First-principles data

Within PBE, Ag2CuSn (space group Fm-3m, #225) is found to have an atomic volume of 18.5 A^3/atom.